crystal	symmetry	method	reflectance (450 nm) [%]	reflectance (550 nm) [%]	reflectance (633 nm) [%]	reflectance (650 nm) [%]
CaMg11Zn	C2/m, No. 12	r²SCAN	84	84	84	84
Bi2MgP2Pt7	I4/mmm, No. 139	r²SCAN	62	62	63	62
B2Nb5Sn	I4/mcm, No. 140	r²SCAN	47	50	54	54
IrMn3	P63/mmc, No. 194	r²SCAN	54	55	55	55
Au4BaCa2Y	R-3m, No. 166	r²SCAN	30	54	52	55
Ag2Ba2Mg15	R-3m, No. 166	r²SCAN	73	76	76	75
Al3Sr3Zn2	Cmcm, No. 63	r²SCAN	52	51	52	52
N6Sc3TaTi2	C2/m, No. 12	r²SCAN	17	45	71	73